{"compound": "MoP (molybdenum phosphide)", "space_group": "#194", "system": "(10-10) slab, 8.3 Å thick film", "method": "DFT (PBEsol)", "D(E) averaged from about 0.2 eV below to about 0.2 eV above EF [states/eV per atom]": 0.666}
{"compound": "W₂MoTe₄Se₂", "system": "2D slab", "method": "HSE06@PBE", "electron affinity (EA) [eV]": 3.38}
{"compound": "W₃Ge₂Si₄ (010) surface", "space_group": "#12", "system": "4.6 Å thick film", "method": "MACE-MPA-0 (machine-learned potential)", "specific surface energy [J/m²]": 1.61}
{"compound": "delta-tungsten mononitride", "space_group": "#187", "system": "Nb substitutional on W, on 1 of 18 sublattice sites", "method": "DFT (PBE)", "unit-cell parameter a [Å]": 2.874, "unit-cell edge length c [Å]": 2.897, "average of the 6 shortest interatomic distances from the doping site [Å]": 2.220, "volume change per atom [%]": 0.270}
{"compound": "Al₂Cu", "system": "slab cut parallel to the (101) plane, thickness ~10 Å, Pt replacing the outermost Cu atoms", "method": "DFT (PBE)", "remark": "doubtful", "D(E) averaged from about 0.2 eV below to about 0.2 eV above EF [states/eV per atom]": 0.366}
{"compound": "Al₆P₃As₂Sb", "space_group": "#5", "method": "SevenNet-0 (machine-learned potential)", "mean atomic volume [A^3/atom]": 22.8}
{"compound": "Zn4Se2STe", "space_group": "Pm", "method": "DFT (PBEsol)", "average distance between Se and its 4 nearest neighbours [Å]": 2.456, "average distance between S and its 4 nearest neighbours [Å]": 2.372}
{"compound": "MoAl₁₂", "space_group": "#204", "system": "neutral Al vacancy, 26-atom cell, Mo-rich growth conditions", "method": "DFT (PBEsol)", "formation energy E_f [eV]": 1.65}
{"compound": "rutile (titanium dioxide)", "system": "neutral O vacancy, 24-atom supercell", "method": "DFT (r2SCAN)", "remark": "doubtful", "total spin magnetic moment of the cell [Bohr magnetons]": 2}
{"compound": "InGaAlP₃", "space_group": "#44", "method": "PET-OMat-S (machine-learned potential)", "heat of formation [eV atom⁻¹]": -0.41}
{"compound": "TiMoS₄", "space_group": "#187", "system": "neutral Ti self-interstitial, 24-atom supercell", "method": "PBE+D3(BJ)", "largest displacement of a host atom [Å]": 0.143}
{"compound": "Zintl phase NaIn (001) surface", "system": "7.4 Å thick film", "method": "DFT (PBE)", "D(E) averaged from about 0.2 eV below to about 0.2 eV above EF [states/eV per atom]": 0.650}
{"compound": "RhAl3", "space_group": "Pm-3m", "system": "neutral Al vacancy, 32-atom cell, Rh-rich", "method": "PET-OMat-S (machine-learned potential)", "formation energy E_f [eV]": -0.26}
{"compound": "WS₂ (tungsten disulfide)", "system": "2D slab", "method": "DFT (r2SCAN)", "theoretical widest DOS gap near the Fermi level EF [eV]": 2.079, "theoretical energy separation between the highest filled and lowest empty states [eV]": 2.079}
{"compound": "Ta₂O₅ (tantalum pentoxide)", "space_group": "#65", "system": "(010) slab, 19.5 Å thick film", "method": "PW91", "electron affinity (EA) [eV]": 4.69, "measured": "Ta2O5 (phase not stated): electron affinity = 3.3 eV"}
{"compound": "RuCoAl₂ (110) surface", "space_group": "#123", "system": "8.2 Å thick film", "method": "DFT (PBE)", "D(E) averaged from about 0.2 eV below to about 0.2 eV above EF [states/eV per atom]": 0.929}
{"compound": "ZB indium phosphide (110) surface", "system": "8.4 Å thick film", "method": "optB86b-vdW", "remark": "doubtful: it includes the strain energy of another functional's geometry", "specific surface energy [J/m²]": 0.75, "measured": "surface energy = 0.86 J/m² ((110) face, fracture surface energy)"}
{"compound": "MnFePt (11-20) surface", "space_group": "#156", "system": "3.9 Å thick film", "method": "DFT (PBEsol)", "remark": "doubtful", "theoretical bandgap [eV]": 0.00}
{"compound": "fluorite-type lutetium dihydride", "system": "neutral Lu self-interstitial, 24-atom cell, Lu-rich growth conditions", "method": "DFT-LDA", "remark": "doubtful: it includes the strain energy of another functional's geometry", "formation energy E_f [eV]": 5.39}
{"compound": "Cu₃Sn (0001) surface", "space_group": "#194", "system": "4.3 Å thick film", "method": "WC", "D(E) averaged from about 0.2 eV below to about 0.2 eV above EF [states/eV per atom]": 0.421}
{"compound": "Pb2TiVO6", "space_group": "P4/mmm", "system": "As substituting for O (site 1 of 5), 8.33% As", "method": "DFT-LDA", "unit-cell parameter a [Å]": 3.756, "unit-cell edge length c [Å]": 9.742, "average of the 2 shortest interatomic distances from the doping site [Å]": 2.551, "volume change per atom [%]": 20.10}
{"compound": "SnSi3O8", "space_group": "C2/m", "method": "DFT (r2SCAN)", "average distance between Si and its 6 nearest neighbours [Å]": 1.805}
{"compound": "rhombohedral molybdenum diboride", "system": "neutral N at an interstitial site, 24-atom cell, Mo-rich growth conditions", "method": "SevenNet-l3i5 (machine-learned potential)", "formation energy E_f [eV]": 1.92}
{"compound": "In₂AlAs₃", "space_group": "#119", "system": "neutral In vacancy, 30-atom supercell, referenced to the pure elements", "method": "DFT (PBEsol)", "formation energy E_f [eV]": 3.35}